Crystal  Space group  Case  Functional  Remark  Substitution energy [eV]
GaIn7S2Se6  Pm  sulfur-site chlorine (Cl_S) (site 2 of 2), sublattice concentration 1/4  r2SCAN+D3(BJ)  -  0.74
tungsten diphosphide (WP2)  Cmc21  tungsten-site aluminum (Al_W), sublattice concentration 1/12  PET-OMat-S (machine-learned potential)  -  1.63
Ge2O6Zr  C2/c  zirconium-site tin (Sn_Zr), sublattice concentration 1/4  DFT-PBEsol  -  5.59
In6NPSb4  Pmm2  antimony-site tin (Sn_Sb) (site 1 of 2), sublattice concentration 1/8  AM05  doubtful: it includes the strain energy of another functional's geometry  0.64
MgCuSi  P31m  Sn substituting for Si (next to 6 Cu and 3 Mg), 1 in 9  DFT-PBEsol  -  0.17
Hf6Zr2N  Fm-3m  Pb substituting for Hf, 1 in 24  vdW-DF3-opt1  doubtful: it includes the strain energy of another functional's geometry  0.67
In4N3P  Pm  nitrogen-site carbon (C_N) (site 2 of 3), sublattice concentration 1/12  BEEF-vdW  doubtful: it includes the strain energy of another functional's geometry  2.17
hexagonal rubidium hexafluorogermanate  P63mc  rubidium-site barium (Ba_Rb) (site 1 of 2), sublattice concentration 1/8  AM05  doubtful: it includes the strain energy of another functional's geometry  -1.07
Ba3F3N  P21/m  nitrogen-site selenium (Se_N), sublattice concentration 1/4  hybrid DFT (HSE06)  -  -1.93
Hf3Pt4Si4  C2/m  silicon-site germanium (Ge_Si) (next to 3 Hf and 6 Pt), sublattice concentration 1/12  hybrid DFT (HSE06)  -  0.74
BaO9Si4  P-6c2  silicon-site germanium (Ge_Si) (6-fold site), sublattice concentration 1/8  DFT-PBEsol  -  3.16
O6PbRu2Sn  R3  ruthenium-site chromium (Cr_Ru) (site 1 of 2), sublattice concentration 1/6  vdW-DF-cx  doubtful: it includes the strain energy of another functional's geometry  -2.02
CuIrRhSi  F-43m  copper-site lithium (Li_Cu), sublattice concentration 1/8  DFT (LDA)  doubtful: it includes the strain energy of another functional's geometry  -1.49
D022 vanadium trialuminide  -  aluminum-site manganese (Mn_Al) (site 2 of 2), sublattice concentration 1/27  r2SCAN+rVV10  -  0.48
Sc5Pt4Sn  P4/mmm  Hf substituting for Sc (site 3 of 3), 1 in 20  OFR2  doubtful: it includes the strain energy of another functional's geometry  0.71
CuLa2S5Sb  Ima2  antimony-site bismuth (Bi_Sb), sublattice concentration 1/4  DFT (r2SCAN)  -  -0.04
Sc2Hf2Co3  R-3m  Zr substituting for Sc, 1 in 8  hybrid DFT (HSE06)  doubtful: it includes the strain energy of another functional's geometry  0.19
trigonal GST147  -  antimony-site aluminum (Al_Sb) (site 2 of 2), sublattice concentration 1/16  r2SCAN+rVV10  -  -0.66
CoSi3Zr3  C2/m  zirconium-site tantalum (Ta_Zr) (7-fold site), sublattice concentration 1/18  DFT-PBEsol  -  1.07
O9Te4  R-3  tellurium-site iridium (Ir_Te) (6-fold site), sublattice concentration 1/16  rVV10  -  1.38
RuW3  Pm-3n  tungsten-site zirconium (Zr_W), sublattice concentration 1/24  DFT (LDA)  doubtful: it includes the strain energy of another functional's geometry  -0.18
barium ytterbium niobate (Ba2YbNbO6)  Fm-3m  oxygen-site fluorine (F_O), sublattice concentration 1/18  DFT-PBEsol  -  0.33
pentavanadium octasulfide (V5S8)  C2/m  vanadium-site ruthenium (Ru_V) (site 1 of 3), sublattice concentration 1/10  DFT-PBEsol  -  1.06
ReS4Ta  P-1  sulfur-site bromine (Br_S) (site 3 of 4), sublattice concentration 1/24  optB88-vdW  doubtful: it includes the strain energy of another functional's geometry  0.14
NaCl-type plutonium phosphide  -  phosphorus-site arsenic (As_P), sublattice concentration 1/16  DFT (LDA)  -  0.41
zinc-blende ZnPo  -  zinc-site gold (Au_Zn), sublattice concentration 1/16  DFT (r2SCAN)  -  1.23
Cu4MgTi  F-43m  titanium-site hafnium (Hf_Ti), sublattice concentration 1/4  r2SCAN+SOC  -  -0.48
AgC2Cs  P42/mmc  carbon-site arsenic (As_C), sublattice concentration 1/16  r2SCAN+D3(BJ)  -  1.57
rhombohedral Bi2Te3  R-3m  Se substituting for Bi, 1 in 14  rVV10  -  1.42
Au7Bi  Fm-3m  bismuth-site antimony (Sb_Bi), sublattice concentration 1/4  DFT (r2SCAN)  -  -0.19
MgPdRhZn  F-43m  magnesium-site indium (In_Mg), sublattice concentration 1/8  DFT (LDA)  doubtful  0.16
In3Pt2  P-3m1  indium-site iron (Fe_In) (6-fold site), sublattice concentration 1/18  DFT-PBEsol  doubtful  1.37